Computed values

r2SCAN+rVV10 run on tetragonal CdSiSb2 in I-42d finished: density ρ = 5.33 g cm⁻³, formation energy with respect to competing phases = 79 meV atom⁻¹, atomization energy per atom = 2.90 eV/atom
r2SCAN+rVV10 run on tetragonal K3NaSn3Se8 in P4/nbm finished: density ρ = 4.17 g cm⁻³, formation energy with respect to competing phases = -1 meV atom⁻¹, atomization energy per atom = 3.31 eV/atom; vs experimental value: K3NaSn3Se8 (tetragonal): density 4.155 g/cm³ (calculated from X-ray cell)
r2SCAN meta-GGA run on Y2Mo2O7 in Fd-3m finished: density ρ = 5.91 g cm⁻³, formation energy with respect to competing phases = 53 meV atom⁻¹, atomization energy per atom = 6.48 eV/atom, DOS(EF) = 0.23 per eV per atom
r2SCAN meta-GGA run on Sr3In2O6 in I4/mmm finished: density ρ = 5.65 g cm⁻³, formation energy with respect to competing phases = 81 meV atom⁻¹, atomization energy per atom = 4.90 eV/atom
DFT-LDA run on tetragonal Zr4CoCu in P4/mcc finished: density ρ = 7.72 g cm⁻³, formation energy with respect to competing phases = -8 meV atom⁻¹, DOS(EF) = 1.09 per eV per atom
r2SCAN meta-GGA run on hexagonal TiCrC2 in P6_3/mmc finished: density ρ = 5.65 g cm⁻³, formation energy with respect to competing phases = 60 meV atom⁻¹, atomization energy per atom = 6.28 eV/atom, DOS(EF) = 0.08 per eV per atom
r2SCAN meta-GGA run on CaLu2Se4 in Pnma finished: density ρ = 6.49 g cm⁻³, formation energy with respect to competing phases = 13 meV atom⁻¹, atomization energy per atom = 5.13 eV/atom; vs experimental value: CaLu2Se4 (rhombohedral): density 6.1 g/cm³ (X-ray)
r2SCAN meta-GGA run on TeS4O14 in P21/c finished: density ρ = 2.99 g cm⁻³, formation energy with respect to competing phases = -14 meV atom⁻¹, atomization energy per atom = 4.00 eV/atom
r2SCAN meta-GGA run on monoclinic NaV11Ga8C4 in C2, spin-paired calculation finished: density ρ = 6.68 g cm⁻³, atomization energy per atom = 4.72 eV/atom, DOS(EF) = 0.536 per eV per atom
DFT (PBEsol) run on tetragonal Zr2Ir in I4/mcm finished: density ρ = 10.54 g cm⁻³, formation energy with respect to competing phases = 3 meV atom⁻¹, DOS(EF) = 1.25 per eV per atom
r2SCAN meta-GGA run on Mn4Ni8Ga3Ge in R-3m finished: density ρ = 8.39 g cm⁻³, formation energy with respect to competing phases = 13 meV atom⁻¹, atomization energy per atom = 4.27 eV/atom, DOS(EF) = 0.64 per eV per atom
r2SCAN meta-GGA run on rhombohedral Sr3(BO3)2 in R-3c finished: density ρ = 4.26 g cm⁻³, formation energy with respect to competing phases = -80 meV atom⁻¹, atomization energy per atom = 6.26 eV/atom
r2SCAN meta-GGA run on rhombohedral ZnInGaO4 in R3m finished: density ρ = 6.39 g cm⁻³, formation energy with respect to competing phases = 21 meV atom⁻¹; vs experimental value: ZnInGaO4 (R-3m): density 6.1 g/cm³ (single crystal, epitaxial film, X-ray reflectivity)
r2SCANh run on orthorhombic ZrMoN2 in Pnma finished: density ρ = 8.17 g cm⁻³, formation energy with respect to competing phases = -36 meV atom⁻¹
r2SCAN+rVV10 run on tetragonal Ca4ZnO5 in I4 finished: density ρ = 3.95 g cm⁻³, formation energy with respect to competing phases = 56 meV atom⁻¹, atomization energy per atom = 5.37 eV/atom
r2SCAN meta-GGA run on tetragonal Ag2CdO4 in I4_1/amd finished: density ρ = 6.47 g cm⁻³, formation energy with respect to competing phases = 117 meV atom⁻¹, atomization energy per atom = 2.95 eV/atom
r2SCAN+rVV10 run on triclinic In24ReAs7Se24 in P1 finished: density ρ = 5.60 g cm⁻³, formation energy with respect to competing phases = 81 meV atom⁻¹, atomization energy per atom = 3.32 eV/atom
r2SCAN+rVV10 run on La4RuAg in F-43m finished: density ρ = 7.43 g cm⁻³, formation energy with respect to competing phases = 4 meV atom⁻¹, atomization energy per atom = 4.71 eV/atom, DOS(EF) = 0.92 per eV per atom
r2SCAN meta-GGA run on coesite (SiO2) finished: density ρ = 2.90 g cm⁻³, formation energy with respect to competing phases = 14 meV atom⁻¹, atomization energy per atom = 6.46 eV/atom; vs experimental value: density 2270 kg/m³ (α tridymite), cohesive energy 6.3685 eV per atom (coesite, 0 K)
r2SCAN+rVV10 run on dolomite CaMg(CO3)2 in R-3 finished: density ρ = 2.91 g cm⁻³, formation energy with respect to competing phases = -2 meV atom⁻¹, atomization energy per atom = 6.03 eV/atom; vs experimental value: density 2.85 g/cm³ (dolomite)
r2SCAN+rVV10 run on monoclinic NiOsSb4 in C2/m finished: density ρ = 9.51 g cm⁻³, formation energy with respect to competing phases = 16 meV atom⁻¹, atomization energy per atom = 4.24 eV/atom, DOS(EF) = 0.32 per eV per atom
r2SCAN meta-GGA run on rock-salt BaSe finished: density ρ = 4.89 g cm⁻³, atomization energy per atom = 4.67 eV/atom; vs experimental value: density 5.02 g/cm³ (cubic, 298 K), cohesive energy 800 kJ/mol (heats of formation)
r2SCAN meta-GGA run on tetragonal LaAuSb2 in P4/nmm finished: density ρ = 9.07 g cm⁻³, atomization energy per atom = 3.98 eV/atom, DOS(EF) = 0.24 per eV per atom
r2SCAN meta-GGA run on trigonal Ni20Si12N in P-31m, spin-paired calculation finished: density ρ = 7.02 g cm⁻³, atomization energy per atom = 5.05 eV/atom, DOS(EF) = 0.357 per eV per atom